First-principles data

Within PBE, Na₂PtO₃ [Fddd] (-3% biaxial strain parallel to (001)) is found to have a hole eff. mass (directional harmonic avg.) of 1.950 mₑ, a strain energy of 13.98 meV/atom and a direction-averaged in-plane stress σ_ip (positive for tension) of -6.468 GPa. In₂Al₂GaP₅ [C2] was studied in PBEsol, where its hole eff. mass (directional harmonic avg.) equals 0.251 mₑ. Within LDA, lithium metasilicate [Cmc2₁] (-1.2% biaxial strain parallel to (001)) is found to have a hole eff. mass (directional harmonic avg.) of 2.476 mₑ. LaY₅O₉ [Cm] was studied in PBE (remark: doubtful), where its hole eff. mass (directional harmonic avg.) equals 3.776 mₑ.